Computed values

crystal; symmetry; case; theory; remark; result
TiAg8; I4/mmm; -; SevenNet-0 (machine-learned potential); -; B0 94 GPa
Ti6W5Al; Immm; +3% uniaxial strain along [100]; vdW-DF2; -; density of states N(E) averaged over approximately EF ± 0.4 eV 1.116 states/eV per atom
Mo2 Nb1 Se8 V1; Pmm2; -; PBEsol+DMFT; -; calculated band gap 0.00 eV
KLaIn2Cl6; R3; -; PBEsol; -; "cell length a 7.783 Å; crystallographic density Dx 3.053 g/cm³; mean NN distance 2.862 Å"
Cs2TlRhCl6; Fm-3m; -; HSE06; -; formation energy per atom -1.44 eV atom⁻¹
Br1 Cl3 Sn1; Pmn2₁; -; r²SCAN+D3(BJ); -; calculated band gap 3.33 eV
Ge2Si11C; Imm2; at 12 GPa; PBEsol; -; density of states N(E) averaged over approximately EF ± 0.4 eV 0.091 states/eV per atom
ordered Ba₀.₅Sr₀.₅O₂; C2/m; at 8 GPa; PBEsol+D3(BJ); -; volume per atom 13.6 Å³/atom
Au5 In1; P4/mmm; -; rMS-RPBEl; -; "density of states N(E) averaged over approximately EF ± 0.2 eV 0.323 states/eV per atom; ΔE relative to R32 29.62 meV per atom"
Ag1 F1; -; isolated sheet; LDA; -; mean 2D Young's modulus 15.98 N/m
TaAu5; P4/mmm; +1.5% uniaxial strain along [100], other dimensions held; EAM (force field); -; "strain energy Es 2.641 meV per atom; uniaxial stress (+ tensile, − compressive) 3.144 GPa"
Bi2 Fe1 Na1 O6; R3; -; r²SCAN; -; formation energy per atom -1.38 eV atom⁻¹
Cd4 Hg3 S6 Se1; R3m; -; PBEsol; -; volume per atom 25.6 Å³/atom
La1 Ru1 Si2 V1; I4̄m2; -; r²SCAN; -; formation energy per atom -0.70 eV atom⁻¹
RuCoNi2Si8; R-3m; -; HSE06; doubtful: it includes the strain energy of another functional's geometry; formation energy per atom -0.39 eV atom⁻¹
Cu1 Ni3 Ru4; P2/m; -; PBEsol; without LO-TO splitting; highest Γ-point phonon frequency 273 cm^-1